Simulation summary

Calculations on Cr3Au5 (Cmmm) with HSE (remark: not the ground state) yield a calculated band gap of 0.00 eV.
With SevenNet-l3i5 (machine-learned potential), we obtain for the Va(Ca)^{0} defect in monoclinic CaPt3P (C2/m) (30-atom simulation cell, with respect to the elemental phases) a defect formation energy of 4.19 eV.
With r²SCAN, we obtain for the I(Te) defect in tetragonal BeTe (beryllium telluride) (P42/mnm) (substitution level 1/16) a substitution energy of 2.15 eV.
With LDA, we obtain for the tetragonal CdZn4SSe4(100) surface (I-4m2) (6.0 Å thick) an electron affinity of 4.06 eV.
Calculations on the trigonal LaAu2ZnAl2(11-20) surface (P-3m1) (4.4 Å thick) with GGA-PBEsol yield a density of states within about 0.2 eV of the Fermi level of 0.643 states/eV per atom.
Calculations on tetragonal BaLaAgO4 (I4mm) with GGA-PBEsol (remark: doubtful: it relaxed to a cell whose proportions differ from the given one's by over 8%) yield a volume of 15.1 Å³/atom.
With r²SCAN-L, we obtain for the N(B) defect in tetragonal Cr2NiB2 (P4/mbm) (substitution level 1/16) (remark: doubtful: it includes the strain energy of another functional's geometry) a substitution energy of 1.85 eV.
Calculations on orthorhombic LaYAg2O2 (Imma) with LAK (remark: doubtful: it includes the strain energy of another functional's geometry) yield an energy of mixing from LaAgO and YAgO in the P4/nmm structure of 10.21 meV/atom.
Calculations on tetragonal ordered Zr2.5Ti0.5Zn2 (P4/mmm) with HSE yield a density of states within about 0.4 eV of the Fermi level of 0.560 states/eV per atom.
With HSE, we obtain for the Al(Hg) defect (site 1 of 3) in monoclinic ordered Cd0.5Hg0.5Te (Pm) (substitution level 1/6) a substitution energy of 0.31 eV.
With r²SCAN+D3(BJ), we obtain for a vanadium-for-Pt substitution (next to 6 Se) in monoclinic PtSeTe (C2/m) (substitution level 1/12) a substitution energy of -1.05 eV.
Calculations on the orthorhombic NiTi2O5(001) surface (Cmcm) (14.8 Å thick) with EV93 yield an ionization energy of 4.08 eV.
Calculations on the Ag(In) defect in rhombohedral Rh3In3Ga (R-3m) (8.33% Ag-doped) with N12 yield a density of states within about 0.4 eV of the Fermi level of 0.489 states/eV per atom.
With r²SCAN, we obtain for the tetragonal MgNb2Ir3(110) surface (P4/mmm) (6.2 Å thick) a surface energy of 2.30 J/m2.
With mTASK, we obtain for the Va(Y)^{0} defect in tetragonal LaYPd6 (P4/mmm) (32-atom simulation cell) a density of states within about 0.4 eV of the Fermi level of 0.543 states/eV per atom.
With HSE, we obtain for a neutral Ba vacancy (12-fold site) in Ba3Nb2S7 (I4/mmm) (24-atom cell) (remark: doubtful: the average over energy may be far from the value at the Fermi level itself, and can even change the other way) a density of states within about 0.4 eV of the Fermi level of 0.207 states/eV per atom.